LDA gives rhombohedral Y2SH4 in R-3m an energy of formation of -1.34 eV per atom.
r2SCAN+SOC predicts that orthorhombic NbMoGe2Si2 in Amm2 has an energy of formation of -0.27 eV per atom.
PBEsol predicts that orthorhombic AuGaTeSe in I212121 has an energy of formation of -0.22 eV per atom.
r2SCAN+rVV10 predicts that tetragonal MnCo5Pt2 in I4/mmm has an energy of formation of -0.18 eV per atom.
HSE06 gives tetragonal LaCuNiP2 in I-4m2 (remark: doubtful: it relaxed to a cell whose proportions differ from the given one's by over 8%) an energy of formation of -0.95 eV per atom.
rVV10 gives YLuAt6 in Amm2 an energy of formation of -1.26 eV per atom.
PET-OMat-S (machine-learned potential) gives ZrTiN2 in P4/mmm an energy of formation of -1.73 eV per atom.
PET-MAD-S 1.6 (machine-learned potential) predicts that hexagonal CaRhAl in P-62m has an energy of formation of -0.67 eV per atom.
MS2 gives CaAgSiGe2 in I4mm (remark: doubtful: it includes the strain energy of another functional's geometry) an energy of formation of -0.18 eV per atom.
LDA predicts that trigonal Hf3ZrBi2P2 in P3m1 has an energy of formation of -0.96 eV per atom.
r²SCAN gives cubic NiCuAs in F-43m an energy of formation of -0.09 eV per atom.
MS2 gives tetragonal W5Fe in P4/mmm (remark: doubtful: it includes the strain energy of another functional's geometry) an energy of formation of 0.07 eV per atom.
rev-vdW-DF2 predicts that 6R-lead iodide has an energy of formation of -0.94 eV per atom. In experiments on PbI2 (P-3m1), the formation enthalpy is -175.48 kJ/mol (298 K).
SG4 gives rhombohedral Cd3Mg2S4Se in R3m an energy of formation of -0.84 eV per atom.
MS0 predicts that cubic antiperovskite Ba3SnO has an energy of formation of -1.55 eV per atom.
MS2 predicts that tetragonal CaCo2Si2N in I4/mmm (remark: doubtful: it includes the strain energy of another functional's geometry) has an energy of formation of -0.66 eV per atom.
AM05 predicts that La2Rh4ZnGe3 in P-4m2 (remark: doubtful: it includes the strain energy of another functional's geometry) has an energy of formation of -0.79 eV per atom.
r²SCAN gives MgLaAg2Hg2 in P-3m1 an energy of formation of -0.31 eV per atom.
LAK gives trigonal SnGeTe3 in P-31m (remark: doubtful: it includes the strain energy of another functional's geometry) an energy of formation of -0.07 eV per atom.
PBEsol predicts that BaBiO2Cl in Cmcm has an energy of formation of -2.08 eV per atom.
optB88-vdW gives tetragonal WAl in I41/amd (remark: doubtful: it includes the strain energy of another functional's geometry) an energy of formation of 0.00 eV per atom.
PBEsol gives tetragonal Sr3Cr2O6 in I4/mmm an energy of formation of -2.48 eV per atom.
AM05 gives tetragonal Co2PtNi in I4/mmm (remark: doubtful: it includes the strain energy of another functional's geometry) an energy of formation of -0.04 eV per atom.
r²SCAN predicts that tetragonal SrAgO2 in P4/mmm has an energy of formation of -1.66 eV per atom.